Calculated properties

At the r2SCAN level, tetragonal LaPt₂CuAl (I-4m2) shows an electrons per atom (filled shells, La 5d) of 2.1, a band centre from the Fermi level (filled shells, La 5d) of -3.04 eV, an electrons per atom (filled shells, La 4f) of 0.2, a band centre from the Fermi level (filled shells, La 4f) of -2.43 eV, an electrons per atom (filled shells, Pt 5d) of 9.1 and a band centre from the Fermi level (filled shells, Pt 5d) of -3.65 eV.
According to r²SCAN+rVV10, rhombohedral Pt₂Te₄Cl (R-3m) has an electrons per atom (filled shells, Pt 5d) of 8.9, a band centre from the Fermi level (filled shells, Pt 5d) of -3.93 eV, an electrons per atom (filled shells, Te 5s) of 1.9, a band centre from the Fermi level (filled shells, Te 5s) of -11.53 eV, an electrons per atom (filled shells, Te 5p) of 4.0 and a band centre from the Fermi level (filled shells, Te 5p) of -3.49 eV.
At the r2SCAN level, tetragonal TbB₂C₂ (P4/mbm) shows an electrons per atom (filled shells, Tb 5d) of 1.8, a band centre from the Fermi level (filled shells, Tb 5d) of -4.67 eV, an electrons per atom (filled shells, B 2p) of 2.3, an electrons per atom (filled shells, C 2p) of 3.4 and a band centre from the Fermi level (filled shells, C 2p) of -5.53 eV.
According to r2SCAN, hexagonal Ca₂RhIn₃ (P6₃/mmc) has an electrons per atom (filled shells, Rh 4d) of 8.6, a band centre from the Fermi level (filled shells, Rh 4d) of -1.83 eV, an electrons per atom (filled shells, In 5s) of 1.2, a band centre from the Fermi level (filled shells, In 5s) of -5.72 eV, an electrons per atom (filled shells, In 5p) of 2.6 and a band centre from the Fermi level (filled shells, In 5p) of -2.53 eV.
According to r²SCAN+rVV10, rhombohedral Cs₃Ce₃PuSe₈ (R-3m) has an electrons per atom (filled shells, Pu 5f) of 5.2, a band centre from the Fermi level (filled shells, Pu 5f) of -1.08 eV, an electrons per atom (filled shells, Se 4p) of 4.7 and a band centre from the Fermi level (filled shells, Se 4p) of -2.23 eV.
At the r2SCAN level, tetragonal La₂Rh₄GeP₃ (P-4m2) shows an electrons per atom (filled shells, La 5d) of 2.2, a band centre from the Fermi level (filled shells, La 5d) of -2.98 eV, an electrons per atom (filled shells, La 4f) of 0.2, a band centre from the Fermi level (filled shells, La 4f) of -2.19 eV, an electrons per atom (filled shells, Rh 4d) of 8.3 and a band centre from the Fermi level (filled shells, Rh 4d) of -3.12 eV.
According to r2SCAN, Au5AlBi (P4/mmm) has an electrons per atom (filled shells, Au 5d) of 9.7, a band centre from the Fermi level (filled shells, Au 5d) of -4.84 eV, an electrons per atom (filled shells, Al 3p) of 2.4, a band centre from the Fermi level (filled shells, Al 3p) of -4.73 eV, an electrons per atom (filled shells, Bi 6s) of 1.9 and a band centre from the Fermi level (filled shells, Bi 6s) of -11.05 eV.
At the r2SCAN level, rhombohedral Mg₃CuZn₈ (R3m) shows an electrons per atom (filled shells, Cu 3d) of 9.8, a band centre from the Fermi level (filled shells, Cu 3d) of -3.04 eV, an electrons per atom (filled shells, Zn 3d) of 10 and a band centre from the Fermi level (filled shells, Zn 3d) of -8.08 eV.
At the r²SCAN+U level, Ra2FePaO6 (Fm-3m) shows an electrons per atom (filled shells, O 2p) of 5.0 and a band centre from the valence band top (filled shells, O 2p) of -1.98 eV.
According to r²SCAN+rVV10, monoclinic BaHg₂Br₆ (C2/c) has an electrons per atom (filled shells, Ba 5p) of 6.0, a band centre from the valence band top (filled shells, Ba 5p) of -11.57 eV, an electrons per atom (filled shells, Hg 5d) of 9.9, a band centre from the valence band top (filled shells, Hg 5d) of -5.58 eV, an electrons per atom (filled shells, Br 4p) of 5.6 and a band centre from the valence band top (filled shells, Br 4p) of -1.37 eV.
According to r2SCAN, orthorhombic Nb₅Ga₁₃ (Cmmm) has an electrons per atom (filled shells, Nb 4d) of 4.5, a band centre from the Fermi level (filled shells, Nb 4d) of -2.24 eV, an electrons per atom (filled shells, Ga 4s) of 1.0, a band centre from the Fermi level (filled shells, Ga 4s) of -6.66 eV, an electrons per atom (filled shells, Ga 4p) of 2.0 and a band centre from the Fermi level (filled shells, Ga 4p) of -3.86 eV.
At the r²SCAN+rVV10 level, monoclinic NaTl₂USe₄ (P2/m) shows an electrons per atom (filled shells, Se 4p) of 4.5 and a band centre from the valence band top (filled shells, Se 4p) of -2.00 eV.
According to r²SCAN+rVV10, C6H18Cl4CoN2 (P-1) has an electrons per atom (filled shells, C 2p) of 3.0, a band centre from the valence band top (filled shells, C 2p) of -5.26 eV, an electrons per atom (filled shells, Cl 3p) of 5.6 and a band centre from the valence band top (filled shells, Cl 3p) of -2.67 eV.
At the r2SCAN level, Rh2CrGa (I4/mmm) shows an electrons per atom (filled shells, Ga 4p) of 2.3 and a band centre from the Fermi level (filled shells, Ga 4p) of -3.88 eV.
According to r²SCAN+rVV10, monoclinic Mg(NH₃)₂I₂ (C2/m) has an electrons per atom (filled shells, N 2p) of 4.4, a band centre from the valence band top (filled shells, N 2p) of -5.63 eV, an electrons per atom (filled shells, H 1s) of 0.5, a band centre from the valence band top (filled shells, H 1s) of -6.89 eV, an electrons per atom (filled shells, I 5p) of 5.7 and a band centre from the valence band top (filled shells, I 5p) of -1.03 eV.
According to r2SCAN, monoclinic VAuGa (P2₁/m) has an electrons per atom (filled shells, V 3d) of 4.0, a band centre from the Fermi level (filled shells, V 3d) of -1.61 eV, an electrons per atom (filled shells, Au 5d) of 9.5, a band centre from the Fermi level (filled shells, Au 5d) of -5.45 eV, an electrons per atom (filled shells, Ga 4s) of 1.3 and a band centre from the Fermi level (filled shells, Ga 4s) of -7.03 eV.
According to r2SCAN, orthorhombic LaMn₄Si₂ (Cmmm) has an electrons per atom (filled shells, Si 3p) of 3.3 and a band centre from the Fermi level (filled shells, Si 3p) of -3.07 eV.
At the r2SCAN level, orthorhombic ordered CaPt₃As₀.₅P₀.₅ (Pmmn) shows an electrons per atom (filled shells, Pt 5d) of 9.0, a band centre from the Fermi level (filled shells, Pt 5d) of -3.34 eV, an electrons per atom (filled shells, As 4s) of 1.6, a band centre from the Fermi level (filled shells, As 4s) of -12.31 eV, an electrons per atom (filled shells, As 4p) of 3.7 and a band centre from the Fermi level (filled shells, As 4p) of -4.70 eV.
At the r2SCAN level, rhombohedral ZrNi₉Zn₂ (R-3m) shows an electrons per atom (filled shells, Zr 4d) of 3.1, a band centre from the Fermi level (filled shells, Zr 4d) of -2.93 eV, an electrons per atom (filled shells, Ni 3d) of 8.9, a band centre from the Fermi level (filled shells, Ni 3d) of -2.11 eV, an electrons per atom (filled shells, Zn 3d) of 10 and a band centre from the Fermi level (filled shells, Zn 3d) of -7.29 eV.
At the r2SCAN level, monoclinic Ca₂PtP₂ (C2/m) shows an electrons per atom (filled shells, Pt 5d) of 9.1, a band centre from the Fermi level (filled shells, Pt 5d) of -3.93 eV, an electrons per atom (filled shells, P 3p) of 4.3 and a band centre from the Fermi level (filled shells, P 3p) of -3.11 eV.
According to r²SCAN+U, trigonal NaTlPuCl₆ (P-31c) has an electrons per atom (filled shells, Cl 3p) of 5.4 and a band centre from the valence band top (filled shells, Cl 3p) of -1.68 eV.
According to r2SCAN, monoclinic Ag₂PbGaF₈ (P2/m) has an electrons per atom (filled shells, Ga 4s) of 0.4, a band centre from the valence band top (filled shells, Ga 4s) of -6.61 eV, an electrons per atom (filled shells, Ga 4p) of 0.6, a band centre from the valence band top (filled shells, Ga 4p) of -4.73 eV, an electrons per atom (filled shells, F 2p) of 5.6 and a band centre from the valence band top (filled shells, F 2p) of -3.45 eV.
At the r2SCAN level, orthorhombic Y₃Mg₂Ru (Cmmm) shows an electrons per atom (filled shells, Y 4d) of 2.3, a band centre from the Fermi level (filled shells, Y 4d) of -1.52 eV, an electrons per atom (filled shells, Ru 4d) of 7.5 and a band centre from the Fermi level (filled shells, Ru 4d) of -1.82 eV.
At the r2SCAN level, Ta2VB6 (P6/mmm) shows an electrons per atom (filled shells, Ta 5d) of 3.9, a band centre from the Fermi level (filled shells, Ta 5d) of -5.08 eV, an electrons per atom (filled shells, V 3d) of 3.9, a band centre from the Fermi level (filled shells, V 3d) of -3.32 eV, an electrons per atom (filled shells, B 2p) of 2.5 and a band centre from the Fermi level (filled shells, B 2p) of -6.65 eV.